Calculated properties

At the one-shot HSE06 on r²SCAN+rVV10 orbitals and geometries level, a freestanding (110)-oriented tetragonal HfO2 (P42/nmc) thin film with a thickness of 6 cation layers (indexing cell 3.6 × 3.6 × 5.2 Å, biaxial strain: -1.5%, adsorbates: none) (remark: not checked against measurements; it may have no barrier to the lower form; only metastable; the k-mesh can miss a band edge) shows an ionization energy averaged over both surfaces of 8.50 eV, an electron affinity E_vac − EC (avg. of both sides) of 3.16 eV and a theoretical band-gap energy (counting any surface states) of 5.3 eV.

At the one-shot HSE06 on r²SCAN+rVV10 orbitals and geometries level, a freestanding ZrO2 membrane with (110) faces and 3 cation layers, derived from the polar oIII polymorph (Pca2_1) (bulk polarization along c, pristine surfaces) (remark: not checked against measurements; the film left that phase as it relaxed, and what it became depends on the search; the k-mesh can miss a band edge) shows an ionization energy averaged over both surfaces of 7.74 eV, an electron affinity E_vac − EC (avg. of both sides) of 2.71 eV and a theoretical band-gap energy (counting any surface states) of 5.0 eV.